First-principles data

| formula | space group | case | method | remark | magnetic moment (per 2-atom cell, at 8% mean linear strain) [μB] | magnetic moment (per 2-atom cell, at 10% mean linear strain) [μB] | magnetic moment (per 2-atom cell, at 12% mean linear strain) [μB] | magnetic moment (per 2-atom cell, at 14% mean linear strain) [μB] | magnetic moment (per 2-atom cell, at 16% mean linear strain) [μB] | magnetic moment (per 2-atom cell, at 18% mean linear strain) [μB] |
|---|---|---|---|---|---|---|---|---|---|---|
| Co | #194 | equitriaxial tensile stress state | PBEsol | past the first instability in PBEsol | 3.48 | 3.55 | 3.63 | 3.69 | 3.75 | 3.8 |